r²SCAN predicts that La10 Sn3 Te3 in P6̄2m has a density of 6.61 g/cc, an energy relative to competing phases of 23 meV per atom, a cohesive energy (E_coh) of 4.58 eV atom⁻¹ and an electronic density of states at the Fermi level N(EF) of 0.66 per eV per atom.